With r2SCAN, we obtain for a Ga atom (bonded to 4 O; 3.75 Å from the defect) at an O vacancy (charge +2; the missing O was bonded to 3 In and 1 Ga; nearest metals In at 2.0 Å, In at 2.2 Å, Ga at 2.8 Å, In at 2.8 Å and In at 3.5 Å) in amorphous InGaZnO4 generated with a cooling rate of 270 K/ps (remark: such values missed their lab check; a learned potential made the glass; the structure isn't a minimum in HSE06; includes a lasting rearrangement of the glass) a quadrupole coupling C_Q of ⁷¹Ga of -8.8 MHz and a field-gradient asymmetry η of 0.68.